r2SCAN+rVV10 gives WMoSe4 in C2/m, No. 12 a lattice constant a of 26.88 Å, a lattice constant b of 3.308 Å and a lattice constant c of 5.731 Å.
DFT-PBEsol gives the (010) surface of TiCoSi4 in Amm2 (3.5 Å film) a work function of 4.67 eV.